Simulation summary

PtNiSi2 (Pmc21), +2% uniaxial strain along [010] by r2SCAN+rVV10 => density of states at the Fermi level 0.263 states/eV per atom
hexagonal vanadium monocarbide (P$\bar{6}$m2) by PBE => density of states at the Fermi level 1.196 states/eV per atom, mean Fermi velocity 2.453 10⁵ m/s, energy relative to the rocksalt structure 361.5 meV/atom
GeInGaSe₄ (I4̄m2, tetragonal), lattice parameters set to GeBiGaSe₄ values by PBEsol => density of states at the Fermi level 0.449 states/eV per atom
tetragonal Sr$_2$Mn$_2$ZnPb$_3$ (I4mm) by PBEsol => density of states at the Fermi level 0.814 states/eV per atom, spin polarisation near the Fermi level -23.67 %, largest spin moment on one atom 3.369 μB
hexagonal SnAu (P6$_3$/mmc) by PBEsol => density of states at the Fermi level 0.421 states/eV per atom
C15 ZrZn$_2$ by PBE => density of states at the Fermi level 1.600 states/eV per atom, shear modulus (Hill average) 53.95 GPa, Young's modulus (Hill average) 138.1 GPa, elastic constant C11 175.1 GPa, elastic constant C12 69.29 GPa, elastic constant C44 54.66 GPa
InGaNAs (P3m1) by PBE => density of states at the Fermi level 0.334 states/eV per atom, mean Fermi velocity 4.458 10⁵ m/s
tetragonal NbZrCN (P4/mmm), at 12 GPa by r2SCAN => density of states at the Fermi level 0.323 states/eV per atom, mean Fermi velocity 8.487 10⁵ m/s
Mn₂AsBr (P3m1, trigonal), at p = 1 GPa by rVV10 => density of states at the Fermi level 0.464 states/eV per atom, mean Fermi velocity 1.478 10⁵ m/s, largest spin moment on one atom 3.424 μB
Si5Ge2CSn2 (Imm2), at 1.5 GPa by r2SCAN => density of states at the Fermi level 0.123 states/eV per atom
simple cubic bismuth by PBE => density of states at the Fermi level 0.583 states/eV per atom, shear modulus (Hill average) 18.51 GPa, Young's modulus (Hill average) 48.99 GPa, elastic constant C11 120.3 GPa, elastic constant C12 9.19 GPa, elastic constant C44 6.92 GPa; vs measured: Bi (A7, R-3m): shear modulus = 12.75 GPa (298 K); Bi (R-3m): Young's modulus = 32 GPa (in tension)
Cu3Au-type MnNi$_3$, +1% biaxial strain in the (111) plane, other dimensions held by r2SCAN => density of states at the Fermi level 0.427 states/eV per atom, mean Fermi velocity 4.598 10⁵ m/s, spin polarisation near the Fermi level -26.23 %, largest spin moment on one atom 3.502 μB; vs measured: unstrained MnNi3 (Pm-3m): ordered moment = 3.2 μB (for Mn, ordered alloy)